Formula  Symmetry  Case  Functional  Remark  Density of states within about 0.4 eV of the Fermi energy [states/eV per atom]
MoW6Nb  #65  Hf incorporated on the W sublattice (site 2 of 3), 1 in 24  r2SCAN+rVV10  -  0.402
Au3Ni  #123  neutral Au monovacancy (12-fold site), 32-atom cell  hybrid DFT (HSE06)  doubtful: the average over energy may be far from the value at the Fermi level itself, and can even change the other way  0.482